Computed values

compound & space group & method & V/N [A^3/atom] \\
\hline
Ca2Ni4PtGe3 & P-4m2, #115 & DFT-r2SCAN & 16.2 \\
Ca2HfIr4Ge3 & P-4m2, #115 & DFT-r2SCAN & 18.7 \\
DyErO2Br2 & P4mm, #99 & r²SCAN+rVV10 & 19.8 \\
La5IrSi2 & Pnma, #62 & DFT-r2SCAN & 29.0 \\